Calculated properties

formula & space group & method & remark & calculated bandgap energy [eV] \\
\hline
InGe2Se & P3m1 & HSE06+D3 & - & 0.86 \\
ZnGa$_2$SiSb$_4$ & I$\bar{4}$, No. 82 & DFT-HSE06 & - & 0.65 \\
ZrSnO$_4$ & Pc, No. 7 & DFT-HSE06 & - & 4.79 \\
SnGe$_2$Te$_3$ & P3m1, No. 156 & DFT-HSE06 & - & 0.63 \\
ordered Mg$_{0.5}$Cd$_{0.5}$O & R$\bar{3}$m, No. 166 & G0W0 with spin-orbit coupling & - & 3.41 \\
Cs$_4$Dy$_3$BiSe$_2$S$_6$ & R$\bar{3}$m, No. 166 & DFT-HSE06 & 4f levels left out & 2.97 \\
Cs3SrSiS4I & P21 & DFT-HSE06 & - & 3.82 \\
BiSnSiPS$_6$ & R3, No. 146 & DFT-r2SCAN & - & 1.47 \\
Ba$_2$Se$_3$ & I4$_1$md, No. 109 & DFT-HSE06 & - & 1.55 \\
CuBe$_2$BS$_4$ & I$\bar{4}$2m, No. 121 & DFT-HSE06 & - & 3.43 \\
Sr$_3$Cr$_2$O$_5$ & Immm, No. 71 & DFT-HSE06 & - & 2.20 \\
TiPoO4 & C2/c & r2SCANh & - & 3.55 \\